With r2SCAN, against HSE06's band edges, we obtain for Mg incorporated on the Sc sublattice in ScAl₃N₄ (Amm2) a donor level below the CBM of 4.01 eV, an acceptor charge transition level referenced to the VBM of 1.22 eV and a depth of the deepest CTL from the closest band edge of 1.22 eV.

With HSE06+D3, we obtain for Mg2Ga2Se5 (P-3m1) a computed minimum vertical gap between the valence and conduction bands of 1.53 eV, a computed E_g (with SOC) of 1.39 eV, a density of 4.83 g/cm^3 and an energy relative to competing phases of 7 meV atom⁻¹.

Calculations on PdPt2Bi2 (R-3m) with r2SCAN+rVV10 yield a modulus of rigidity (G) of 28 GPa and an E-modulus of 79 GPa.

With r²SCAN, we obtain for potassium calcium fluoride (KCaF₃) (Pm3̄m) a density of 2.62 g/cm^3, an energy relative to competing phases of 30 meV atom⁻¹ and a cohesive energy E_c of 4.80 eV per atom. Measurements on KCaF3 (Pnma) find a density of 2.67 g/cm³ (single crystal, laser host, lightly Yb-doped).

Calculations on Ba₂Mg₁₇ (R3̄m) with r²SCAN yield an average volume per atom of 26.6 Å3/atom.

With r2SCAN+rVV10, we obtain for SrMg₄Pd₂ (P4₂/mnm) a bulk modulus B_0 of 56 GPa.

With r²SCAN, we obtain for NbVCo (101) (Amm2) a surface energy σ of 2.87 J/m^2.

With r2SCAN, against HSE06's band edges, we obtain for Fe incorporated on the Ir sublattice in Ir₃Si₅ (P2₁/c) a depth of the deepest CTL from the closest band edge of 0.08 eV.

Calculations on the (111) surface of Na3Pd20P6 (Fm-3m) with r²SCAN yield a surface energy σ of 1.17 J/m^2.

With r2SCAN+rVV10, we obtain for CrZrTe₄ (P2/m) (remark: the magnetic order is undecided) a net spin moment of 0.44 μ_B/atom.

Calculations on calcite-type gallium borate with HSE06 yield a HSE06 conduction-band complexity factor of 1.2, an effective mass m* of electrons along the axis of smallest mass from the HSE06 hybrid functional of 0.45 m₀, a HSE06 electron effective mass along the heaviest direction of 1.57 m₀, a minimum same-k energy spacing from the lowest conduction band to the next near the conduction band minimum in HSE06 of 2.19 eV, an assured electron Fermi-surface complexity factor N_v*K* at the HSE06 level of 1.2 and an assured m*_DOS,e (HSE06) of 0.67 m₀.

With r2SCANh, we obtain for KCu₇In₈S₁₆ (I4̄) an average volume per atom of 22.2 Å3/atom.

Calculations on NaAl(AsO₄)F (C2/c) with r2SCAN+rVV10 yield a ΔH_f of -2.50 eV per atom.

With r²SCAN, we obtain for ZrPdSi (112) (Pnma) a surface energy σ of 2.05 J/m^2.

Calculations on DyCu4Al8 (I4/mmm) with revTPSS yield a ΔH_f of -0.32 eV per atom.

Calculations on interstitial Cl in Hf₂TiN₃ (I4/mmm) with r²SCAN yield a relaxation volume Ω_rel of an interstitial chlorine atom of 20.6 Å³ and a change in total magnetic moment of the cell on adding one Cl atom of 0.00 μB.

Calculations on the (10-10) surface of LiIr2O6 (P321) with the study of adsorption in BEEF-vdW (on RPBE's structures) yield a Bayesian error estimate σ for the adsorption energy of hydrogen (BEEF-vdW) of 0.14 eV, a Bayesian error estimate σ for the adsorption energy of sulfur (BEEF-vdW) of 0.51 eV and a σ_BEEF-vdW(ΔE_ads(H) − ΔE_ads(S)) of 0.45 eV.

With r²SCAN, we obtain for Zr₅Pb₃B (P6₃/mcm) a modulus of rigidity (G) of 72 GPa and an E-modulus of 175 GPa.

Calculations on ZrTi₄C₅ (I4/m) with r²SCAN yield an average volume per atom of 10.8 Å3/atom.

Calculations on HfZr₃ (101̄0) (P6₃/mmc) with RPA, on RPBE's structures yield a ΔE_ads of CO at the RPA level of -2.94 eV.

Calculations on ZrRh₂Cd (Fm3̄m) with r²SCAN yield a bulk modulus B_0 of 178 GPa.

With HSE06 with spin-orbit coupling where it matters, over all directions, we obtain for calcium indate (CaIn₂O₄) (Fd3̄m) a CBM effective mass of 0.33 m₀.

With the study of a defect (r2SCAN, against HSE06's band edges), we obtain for N incorporated on the O sublattice in Cd₃BeO₄ (Pmn2₁) an E_f(defect) at E_F = (E_V + E_C)/2 for the most favorable chemical potentials of 3.21 eV.

With r²SCAN, we obtain for KSbO3-type Bi₃Ru₃O₁₁ (remark: the magnetic order is undecided) a net spin moment of 0.04 μ_B/atom.

With r²SCAN, we obtain for ThNi₂ (Cmmm) (non-spin-polarized) a ΔH_f of -0.37 eV per atom.

Calculations on Y₂Ni₂In (010) (Cmmm) (non-spin-polarized) with PBEsol yield a surface energy σ of 1.29 J/m^2.

Calculations on CuAlSeS (110) (I2₁2₁2₁) with r2SCAN+rVV10 yield an ionisation potential from a semi-local functional of 5.51 eV and an EA (semi-local DFT) of 3.59 eV.

With band alignment in G0W0 (on r2SCAN's bands), we obtain for Pb₃Bi₂Se₆ (0001) (R3̄m) a G0W0 ionization potential of 6.15 eV and an E_vac − E_CBM (G0W0, most stable face) of 5.32 eV.

Calculations on RaSr₇Al₁₂O₂₄Se₂ (022̄1) (R3m) with r²SCAN (remark: may be polar) yield a surface energy σ of 1.34 J/m^2.

With r²SCAN, we obtain for Ta₂Nb₂Pd (110) (I4/mmm) a surface energy σ of 2.28 J/m^2.

Calculations on Li₃Ag₂ (P4/mmm) with r²SCAN yield a net spin moment of 0.00 μ_B/atom.

Calculations on stannite-type CuZn₂InS₄ with r2SCAN+rVV10 yield an E_surf of the energetically most favourable (001) termination of 0.882 J/m^2.